Formula & Space group & Method & Result \\
\hline
Ti₂PTe & R3m & r2SCAN meta-GGA & imaginary dielectric function ε2 (interband only) at 0.5 eV 41; imaginary dielectric function ε2 (interband only) at 0.75 eV 35; imaginary dielectric function ε2 (interband only) at 1 eV 30; imaginary dielectric function ε2 (interband only) at 1.25 eV 21; imaginary dielectric function ε2 (interband only) at 1.5 eV 16; imaginary dielectric function ε2 (interband only) at 2 eV 11 \\
Y5MgIn4 & P4/mmm & r2SCAN meta-GGA & imaginary dielectric function ε2 (interband only) at 3 eV 12; imaginary dielectric function ε2 (interband only) at 5 eV 5.3 \\
LaNi₅In₇ & Imm2 & r2SCAN meta-GGA & imaginary dielectric function ε2 (interband only) at 0.5 eV 84; imaginary dielectric function ε2 (interband only) at 0.75 eV 54; imaginary dielectric function ε2 (interband only) at 1 eV 40; imaginary dielectric function ε2 (interband only) at 1.25 eV 28; imaginary dielectric function ε2 (interband only) at 1.5 eV 23; imaginary dielectric function ε2 (interband only) at 2 eV 18 \\
LaAuAl & Pnma & r2SCAN meta-GGA & imaginary dielectric function ε2 (interband only) at 0.5 eV 52; imaginary dielectric function ε2 (interband only) at 0.75 eV 35; imaginary dielectric function ε2 (interband only) at 1 eV 39; imaginary dielectric function ε2 (interband only) at 1.25 eV 30; imaginary dielectric function ε2 (interband only) at 1.5 eV 21; imaginary dielectric function ε2 (interband only) at 2 eV 21 \\
Ba₂Zn₂Sn₃ & Cmcm & r2SCAN meta-GGA & imaginary dielectric function ε2 (interband only) at 3 eV 12; imaginary dielectric function ε2 (interband only) at 5 eV 5.3 \\
AgBiO(AsO4) & C2/c & r2SCAN meta-GGA & imaginary dielectric function ε2 (interband only) at 0.5 eV 1.8; imaginary dielectric function ε2 (interband only) at 0.75 eV 4.9; imaginary dielectric function ε2 (interband only) at 1 eV 5.0; imaginary dielectric function ε2 (interband only) at 1.25 eV 3.2; imaginary dielectric function ε2 (interband only) at 1.5 eV 2.4; imaginary dielectric function ε2 (interband only) at 2 eV 1.1 \\
La₃Mg₂Pt₃In & Amm2 & r2SCAN meta-GGA & imaginary dielectric function ε2 (interband only) at 0.5 eV 80; imaginary dielectric function ε2 (interband only) at 0.75 eV 50; imaginary dielectric function ε2 (interband only) at 1 eV 36; imaginary dielectric function ε2 (interband only) at 1.25 eV 23; imaginary dielectric function ε2 (interband only) at 1.5 eV 17; imaginary dielectric function ε2 (interband only) at 2 eV 18 \\
LaZnAsN & P63mc & r2SCAN meta-GGA & imaginary dielectric function ε2 (interband only) at 3 eV 0.09; imaginary dielectric function ε2 (interband only) at 5 eV 12 \\
La4Pd3Si & Pmm2 & r2SCAN meta-GGA & imaginary dielectric function ε2 (interband only) at 0.5 eV 44; imaginary dielectric function ε2 (interband only) at 0.75 eV 37; imaginary dielectric function ε2 (interband only) at 1 eV 31; imaginary dielectric function ε2 (interband only) at 1.25 eV 28; imaginary dielectric function ε2 (interband only) at 1.5 eV 25; imaginary dielectric function ε2 (interband only) at 2 eV 15 \\
Mg₄RhGe & C2/c & r2SCAN meta-GGA & imaginary dielectric function ε2 (interband only) at 0.5 eV 51; imaginary dielectric function ε2 (interband only) at 0.75 eV 28; imaginary dielectric function ε2 (interband only) at 1 eV 28; imaginary dielectric function ε2 (interband only) at 1.25 eV 30; imaginary dielectric function ε2 (interband only) at 1.5 eV 26; imaginary dielectric function ε2 (interband only) at 2 eV 22 \\
MgTi₂Ni₃ & P4/mmm & r2SCAN meta-GGA & imaginary dielectric function ε2 (interband only) at 3 eV 19; imaginary dielectric function ε2 (interband only) at 5 eV 7.9 \\
Mg₂RhAl₆ & P3̄m1 & r2SCAN meta-GGA & imaginary dielectric function ε2 (interband only) at 0.5 eV 64; imaginary dielectric function ε2 (interband only) at 0.75 eV 50; imaginary dielectric function ε2 (interband only) at 1 eV 51; imaginary dielectric function ε2 (interband only) at 1.25 eV 44; imaginary dielectric function ε2 (interband only) at 1.5 eV 41; imaginary dielectric function ε2 (interband only) at 2 eV 27 \\
Ag₃O & P2₁/m & r2SCAN meta-GGA & imaginary dielectric function ε2 (interband only) at 0.5 eV 9.9; imaginary dielectric function ε2 (interband only) at 0.75 eV 8.9; imaginary dielectric function ε2 (interband only) at 1 eV 7.2; imaginary dielectric function ε2 (interband only) at 1.25 eV 8.6; imaginary dielectric function ε2 (interband only) at 1.5 eV 9.5; imaginary dielectric function ε2 (interband only) at 2 eV 8.7 \\
CaIn6 & P4/nbm & r2SCAN meta-GGA & imaginary dielectric function ε2 (interband only) at 3 eV 13; imaginary dielectric function ε2 (interband only) at 5 eV 2.6 \\
TiV₂W₅ & I4/mmm & r2SCAN meta-GGA & imaginary dielectric function ε2 (interband only) at 0.5 eV 52; imaginary dielectric function ε2 (interband only) at 0.75 eV 29; imaginary dielectric function ε2 (interband only) at 1 eV 24; imaginary dielectric function ε2 (interband only) at 1.25 eV 24; imaginary dielectric function ε2 (interband only) at 1.5 eV 25; imaginary dielectric function ε2 (interband only) at 2 eV 24 \\
CsCl-type VMn & - & r2SCAN meta-GGA & imaginary dielectric function ε2 (interband only) at 3 eV 24; imaginary dielectric function ε2 (interband only) at 5 eV 9.4 \\
TiTa₆Mo₂ & C2/m & r2SCAN meta-GGA & imaginary dielectric function ε2 (interband only) at 3 eV 18; imaginary dielectric function ε2 (interband only) at 5 eV 17 \\
V6W5Al & Cmmm & r2SCAN meta-GGA & imaginary dielectric function ε2 (interband only) at 3 eV 22; imaginary dielectric function ε2 (interband only) at 5 eV 17 \\
Sr₃Au₂Zn₃ & Cmcm & r2SCAN meta-GGA & imaginary dielectric function ε2 (interband only) at 0.5 eV 108; imaginary dielectric function ε2 (interband only) at 0.75 eV 53; imaginary dielectric function ε2 (interband only) at 1 eV 33; imaginary dielectric function ε2 (interband only) at 1.25 eV 23; imaginary dielectric function ε2 (interband only) at 1.5 eV 17; imaginary dielectric function ε2 (interband only) at 2 eV 8.3 \\
LaNiGeSi & Cmcm & r2SCAN meta-GGA & imaginary dielectric function ε2 (interband only) at 0.5 eV 30; imaginary dielectric function ε2 (interband only) at 0.75 eV 21; imaginary dielectric function ε2 (interband only) at 1 eV 19; imaginary dielectric function ε2 (interband only) at 1.25 eV 19; imaginary dielectric function ε2 (interband only) at 1.5 eV 19; imaginary dielectric function ε2 (interband only) at 2 eV 17 \\
Zr₄C₃N & R3̄m & r2SCAN meta-GGA & imaginary dielectric function ε2 (interband only) at 3 eV 11; imaginary dielectric function ε2 (interband only) at 5 eV 11 \\
ZrPt₆Zn & P4/mmm & r2SCAN meta-GGA & imaginary dielectric function ε2 (interband only) at 3 eV 23; imaginary dielectric function ε2 (interband only) at 5 eV 9.3 \\
USi₃ & Pm3̄m & r2SCAN meta-GGA & imaginary dielectric function ε2 (interband only) at 3 eV 20; imaginary dielectric function ε2 (interband only) at 5 eV 12 \\
Ca₂Fe₂O₇ & Fd3̄m & r²SCAN+U & imaginary dielectric function ε2 (interband only) at 3 eV 11; imaginary dielectric function ε2 (interband only) at 5 eV 1.8 \\
ordered Y₃CTe₁.₅S₀.₅ & C2/m & r2SCAN meta-GGA & imaginary dielectric function ε2 (interband only) at 3 eV 6.3; imaginary dielectric function ε2 (interband only) at 5 eV 9.0 \\
V₄WFe₅ & P4/mmm & r2SCAN meta-GGA & imaginary dielectric function ε2 (interband only) at 0.5 eV 67; imaginary dielectric function ε2 (interband only) at 0.75 eV 38; imaginary dielectric function ε2 (interband only) at 1 eV 30; imaginary dielectric function ε2 (interband only) at 1.25 eV 31; imaginary dielectric function ε2 (interband only) at 1.5 eV 28; imaginary dielectric function ε2 (interband only) at 2 eV 17 \\
TiNiRhGa & I4̄m2 & r2SCAN meta-GGA & imaginary dielectric function ε2 (interband only) at 0.5 eV 50; imaginary dielectric function ε2 (interband only) at 0.75 eV 31; imaginary dielectric function ε2 (interband only) at 1 eV 28; imaginary dielectric function ε2 (interband only) at 1.25 eV 26; imaginary dielectric function ε2 (interband only) at 1.5 eV 26; imaginary dielectric function ε2 (interband only) at 2 eV 23 \\
Pt2AgZn6 & C2/m & r2SCAN meta-GGA & imaginary dielectric function ε2 (interband only) at 0.5 eV 64; imaginary dielectric function ε2 (interband only) at 0.75 eV 53; imaginary dielectric function ε2 (interband only) at 1 eV 38; imaginary dielectric function ε2 (interband only) at 1.25 eV 26; imaginary dielectric function ε2 (interband only) at 1.5 eV 20; imaginary dielectric function ε2 (interband only) at 2 eV 15 \\
La₂Ni₄PtAs₃ & P4̄m2 & r2SCAN meta-GGA & imaginary dielectric function ε2 (interband only) at 0.5 eV 46; imaginary dielectric function ε2 (interband only) at 0.75 eV 24; imaginary dielectric function ε2 (interband only) at 1 eV 22; imaginary dielectric function ε2 (interband only) at 1.25 eV 30; imaginary dielectric function ε2 (interband only) at 1.5 eV 24; imaginary dielectric function ε2 (interband only) at 2 eV 15 \\
Sr₂ZrPt₇Ge₃ & I4̄m2 & r2SCAN meta-GGA & imaginary dielectric function ε2 (interband only) at 0.5 eV 32; imaginary dielectric function ε2 (interband only) at 0.75 eV 33; imaginary dielectric function ε2 (interband only) at 1 eV 32; imaginary dielectric function ε2 (interband only) at 1.25 eV 28; imaginary dielectric function ε2 (interband only) at 1.5 eV 27; imaginary dielectric function ε2 (interband only) at 2 eV 24 \\
BaSr₂CaPt & P4/mmm & r2SCAN meta-GGA & imaginary dielectric function ε2 (interband only) at 0.5 eV 31; imaginary dielectric function ε2 (interband only) at 0.75 eV 30; imaginary dielectric function ε2 (interband only) at 1 eV 26; imaginary dielectric function ε2 (interband only) at 1.25 eV 17; imaginary dielectric function ε2 (interband only) at 1.5 eV 13; imaginary dielectric function ε2 (interband only) at 2 eV 9.6 \\
ZrNbSi & Pnma & r2SCAN meta-GGA & imaginary dielectric function ε2 (interband only) at 0.5 eV 56; imaginary dielectric function ε2 (interband only) at 0.75 eV 47; imaginary dielectric function ε2 (interband only) at 1 eV 38; imaginary dielectric function ε2 (interband only) at 1.25 eV 30; imaginary dielectric function ε2 (interband only) at 1.5 eV 27; imaginary dielectric function ε2 (interband only) at 2 eV 22 \\